Calculated properties

Within r²SCAN + harmonic transition-state theory, a near-interface Ge dangling bond with two Si and one Ge back-bonds at SiO2 on strain-relaxed Si0.5Ge0.5(001) (0.5 Å into the Si0.5Ge0.5 from interface 2, total charge 0, reaction: Ge• + HCl → Ge-Cl + H) (remark: one path at one site in one model; a route with other bond changes is lower; the released atom ends up bonded, not free; only H's modes are counted; no tunnelling; not checked against measurements) is found to have a H/D KIE for the forward step at 125 °C of 2.9, a H/D KIE for the forward step at 400 °C of 1.9, a KIE (kH/kD) of the reverse reaction at 125 °C of 3.4 and a KIE (kH/kD) of the reverse reaction at 400 °C of 2.1. Within DFT-r2SCAN, an In atom (with a share of the trapped electrons; neighbours O at 2.19, 2.22, 2.26, 2.29 and 2.64 Å; nearest metal Ga at 2.66 Å; 1.75 Å from the defect) at an O vacancy (charge 0; the missing O was bonded to 1 In and 2 Ga; nearest metals In at 1.8 Å, Ga at 1.8 Å, Ga at 2.7 Å, Ga at 3.0 Å and In at 3.6 Å) in amorphous In-Ga oxide (In:Ga = 2:1) (remark: a learned potential made the glass; the structure isn't a minimum in HSE06; it may ionize in a larger cell) is found to have a ns(defect) − ns(no defect) within the same atom's sphere of 0.16. B on Ga's site next to a vacancy of Ga in zinc-blende GaAs (space group F-43m) (charge 0, spin 3/2, about Cs symmetry, nucleus: As with 3 Ga at 2.45 to 2.46 Å, 4.33 Å from the atom with the most spin) was studied in PBEsol on HSE06 geometries (remark: the ground state is unsure; not a gapped ground state in this method; the isotropic part lacks core polarization; in a test radical the isotropic part was over 25% off the all-electron value), where its ⁷⁵As isotropic hyperfine coupling constant a_iso equals 93.5 MHz and its ⁷⁵As anisotropic hyperfine constant b (A∥ = a + 2b) equals 46.3 MHz. Interstitial Pt in wurtzite AlN (space group P63mc) (neutral, 1e20 defects/cm³, averaged over directions) was studied in r²SCAN + T-matrix and Boltzmann transport (remark: this method missed its lab check), where its κ_lat at room temperature with boundary scattering (L = 20 nm) equals 24.2 W/(m·K), its κ_lat at room temperature with boundary scattering (L = 100 nm) equals 43.0 W/(m·K) and its κ_lat at room temperature with boundary scattering (L = 1000 nm) equals 57.3 W/(m·K). InMe3 adsorbed on bare tetragonal SrTiO3(001), SrO-ended (adsorbed as the whole molecule, 0.83 per square nanometre) was studied in r²SCAN+rVV10 (remark: the real surface's reconstruction is left out), where its Bader net charge on the adsorbed molecule or its fragments equals -0.17 e and its adsorption-induced vacuum level shift equals 0.70 eV. Within rev-vdW-DF2//r²SCAN+rVV10, the reaction SiCl3* → SiCl2* + Cl* (further dissociation; following Si2Cl6 → SiCl3* + SiCl3*; the grafted Si is bonded to one N of the surface; SiCl3 = trichlorosilyl) on bare beta-Si3N4(0001) (surface supercell of 1.50 nm²) (remark: not checked against measurements; other bonds change too; the starting surface has a lower form) is found to have a reverse barrier of 3.21 eV. An F atom (in F2N; bonded to N; one of 2 alike) of reacted NF3 (split into F2N (on Ge) and F (on Ge)) on Ge(100)(2×1) with 0.5 ML OH and 0.5 ML H paired on each dimer, with OH confined to one side of the row (surface concentration Γ = 0.78 nm⁻²) was studied in r²SCAN on r²SCAN+rVV10 geometries (remark: other products may be lower; less sure, as electrons probably drifted into a level that the hole pulls down), where its F Bader charge (core-hole state, incl. hole charge) equals 0.14 e and its increase in the adsorbate's Bader electron population with the core hole (an overestimate of the charge transfer) equals 0.41. The reaction TiCl4 → TiCl3* + Cl* (dissociative adsorption) on bare HfO2(-111) (monoclinic) (simulation cell of area 1.31 nm²) was studied in r²SCAN+rVV10, where its saddle-point distance R(Ti···O) of the bond formed in the reaction equals 2.11 Å, its saddle-point distance R(Cl···Hf) of the bond formed in the reaction equals 2.50 Å and its TS bond length of the scissile Ti-Cl bond equals 3.58 Å. Within HISS, a Tc substitutional on Zr in monoclinic ZrO2 (M_tot = 1 μ_B at q = -2, M_tot = 2 μ_B at q = -3) (remark: the spin is unsure; one charge is never the lowest (negative U)) is found to have a generalized coordinate change ΔQ, charge states -2/-3 of 9.61 amu^½ Å and a largest single-atom relaxation between charge states -2 and -3 of 0.91 Å. Within PBE0-D3(BJ) on r²SCAN+rVV10 geometries, the reaction Ge-Se + NH3 → Ge-NH2 + H-Se of one molecule with one Ge-Se bond in GeSe2 glass (local geometry of one site selected for a low transition state: Ge–Se 2.37 Å, Ge–Se–Ge 101°, 4 Se nearest neighbours at the attacked Ge, 2 Ge at the leaving Se) (remark: a learned potential made the glass; a higher saddle may lie on the way) is found to have a calculated Γ-point band gap of the cell at the transition state of 2.36 eV. [WOCl(OH)4]²⁻(aq) (octahedral, one unpaired electron) was studied in ωB97M-V/SMD//B3LYP-D4 with no outer waters, where its W IAO atomic charge equals 1.82 e, its Cl ligand charge (IAO) equals -0.68 e, its average intrinsic atomic orbital (IAO) charge per OH ligand equals -0.58 e, its intrinsic atomic orbital (IAO) partial charge of the oxo ligand equals -0.81 e, its most positive H atomic charge (IAO) equals 0.382 e and its spin population on W equals 0.95. Within HSE06 on r²SCAN geometries, an In atom (bonded to 5 O; to 6 O without the defect; 3.90 Å from the defect) at interstitial H (charge -1; as a hydroxyl; nearest metals In at 2.5 Å, In at 2.7 Å, In at 2.8 Å, Ga at 2.8 Å and Ga at 2.9 Å) in amorphous InGaZnO_x (In/Ga/Zn molar ratio 10/1/1) (remark: such values missed their lab check, which had only other elements; a learned potential made the glass; it may ionize in a larger cell; metals trap two of the electrons, and in HSE06 such forms are almost never as stable as charge +1) is found to have an indium-115 quadrupolar coupling C_Q of -325 MHz. the gas-phase reaction Mo(N(CH3)2)4 + SiH(NH2)3 → MoH(N(CH3)2)3 + Si(NH2)3(N(CH3)2) (second reactant: a molecular model of a hydride on nitride; surface modeled: silicon nitride) was studied in PBE0-D3(BJ)//ωB97X-D3(BJ) (remark: not checked against measurements), where its enthalpy change of the reaction at 298 K equals 6.6 kJ mol⁻¹. Ga diffusion via vacancies in Ti5Si3 (space group P63/mcm, hexagonal) (substituting for Ti, as a complex with a vacant Ti site) was studied in DFT-r2SCAN (remark: this method missed its lab check; an upper bound), where its activation energy of diffusion at a fixed vacancy concentration equals 2.26 eV. A Si atom (bonded to 3 C and N) of intact adsorbed SiMe3(NMe2) on bare Si0.5Ge0.5(100), with buckled dimers (p(2×2)) (coverage 0.82 per nm²) was studied in PBEsol ΔSCF on r²SCAN+rVV10 geometries (remark: not checked against measurements; one random arrangement of the alloy), where its Si 2p3/2 XPS chemical shift vs. Si bonded to N and 3 C in gas-phase DMATMS equals 0.63 eV. Within ωB97M-V/SMD//B3LYP-D4, the aqueous reaction CH3C(O)OOH + SiF2(OH)(CH2SiH3) → CH3COOH + SiF2(OH)(OCH2SiH3) (undissociated molecules at 1 mol/L in pure water, no explicit solvent) (remark: checked against only a few measurements) is found to have a ΔrG(25 °C) of -299.4 kJ mol⁻¹ and a reaction electronic energy of -306.3 kJ mol⁻¹. Within RPBE//rev-vdW-DF2, CH3C(O)2CHCO* → CH3C(CH)(O)O* + CO* on Ir(100) is found to have an activation energy from the adsorbed reactant of 0.43 eV. Within DD-PBE0 on HSE06 geometries, a defect pair of an interstitial Li atom and a Fe substitutional on Ga in α-GaN (charge 0, spin 2, about Cs symmetry, nucleus: Ga with 4 N at 1.92 to 1.95 Å, 3.01 Å from the atom with the most spin) is found to have a nuclear quadrupole coupling constant (NQCC) of gallium-69 of -6.85 MHz and a N↑ − N↓ in the atom's Voronoi cell of 0.008 electrons. the gas-phase formation of SnClI and SiH2ClI from SnCl2 and SiH2I2 via ligand exchange was studied in transition-state theory with Eckart tunneling on CCSD(T)//ωB97X-D3(BJ) (remark: not checked against measurements; its basis overbinds saddles with such heavy atoms, so the barrier is probably too low), where its log10 of the bimolecular rate constant in cm³/(molecule·s) at 100 °C (high-pressure limit) equals -20.6, its log10 of the bimolecular rate constant in cm³/(molecule·s) at 200 °C (high-pressure limit) equals -19.5, its log10 of the bimolecular rate constant in cm³/(molecule·s) at 300 °C (high-pressure limit) equals -18.8 and its log10 of the bimolecular rate constant in cm³/(molecule·s) at 400 °C (high-pressure limit) equals -18.2. A free-standing [010] NW (diameter 0.99 nm) of PdSi (space group Pnma, orthorhombic) (18 atoms/cell, cell formula Pd9Si9, 300 K, I ∥ wire axis) was studied in RPBE on rescaled r²SCAN geometries (remark: not checked against measurements), where its G_ball equals 4.64 G₀, its specific ballistic conductance Gb/A equals 0.455 ×10¹⁵ S/m², its (G_bal/A)/(G_bal/A)_bulk equals 0.937 and its ratio of electrical conductivity to that of the bulk for a common constant relaxation time equals 0.631. Within harmonic transition-state theory on optB88-vdW//rev-vdW-DF2, the reaction NiCl2* → NiCl* + Cl* on Ni-terminated δ-Ni2Si(100) (axes b < a < c) precovered with 5.7 Cl per nm² (A = 1.05 nm²) (remark: the same calculation in rev-vdW-DF2 missed its lab check on clean surfaces' barriers; the saddle has no imaginary mode on a rigid slab) is found to have a log10(sr) at 300 °C, with sr the reactive sticking coefficient without blocking by the layer of 0.0. Within RPBE//rev-vdW-DF2, the reaction Ti(N(CH3)2)2Cl2* → Ti(CH3NCH2)(N(CH3)2)Cl2* + H* on Si/Ti-terminated C54-TiSi2(131) (axes a < b < c) (remark: the barrier may be too low, as DFT didn't follow the whole path; it probably has a faster way to split) is found to have an activation energy from the adsorbed reactant of 1.02 eV and a TS energy vs. gas-phase reactant of 0.11 eV. The recoil ejection of Si from the surface of a-SiO2 bearing 4.1 Si–CH3 groups per nm² (primary knock-on atom Si, 5.60 Å deeper than the outermost atom, 4 Si–O bonds to the slab, directed along the normal toward vacuum, 1.45 nm² cell, 0 K) was studied in DFT-r2SCAN (remark: a learned potential made the glass), where its mean length of its Si-O bonds to the surface before the kick equals 1.63 Å, its net atomic charge from Bader analysis of the Si atom about to be kicked equals 3.23 e and its mean Bader charge ⟨q_O⟩ of its bonding partners before the recoil equals -1.62 e. Within DFT-r2SCAN, an O vacancy with added H near the interface of monoclinic HfO2(001) on amorphous SiO2 (depth in a-SiO2 = 0.6 Å, relative to interface 1) (remark: one site in one model; shallow levels aren't counted; the passivant doesn't stay bonded at the defect; a nearby site is lower; a lower state of another sort isn't counted; includes a wider rearrangement of the stack; its rebonding leaves an atom further out short of a bond) is found to have an equilibrium defect charge state for EF at the monoclinic HfO2 VBM of 3 e and a thermodynamically stable charge q with EF at EC of monoclinic HfO2 of -1 e.